DFT results

When tetrakis(dimethylamido)hafnium adsorbed on a full inhibitor layer of butyltrihydroxysilane (bound by Si(nBu)(OH)3 + OH* → SiC4H11O3* + H2O; 4.2 per nm²), less one molecule per cell, on amorphous HfO2 with 6.7 OH per nm² (1.19 nm² cell) is calculated with HSE06-D3(BJ)//r2SCAN+rVV10 (remark: not checked against measurements; one patch of a glass that a learned potential made; the reference layer relaxed to a lower form), the adsorption energy for molecular (undissociated) adsorption, negative if favorable is -0.98 eV.